Simulation summary

PBEsol predicts that AgInC4N4 (P-43m) (at 1.5 GPa) has a static dielectric constant of 3.